Computed values

Formula  Case  Theory  r(O–nearest Ta) [angstrom]
O adatom on the Al-terminated Al₃Ta(110) surface  1.4 O/nm², most stable site  rev-vdW-DF2  2.32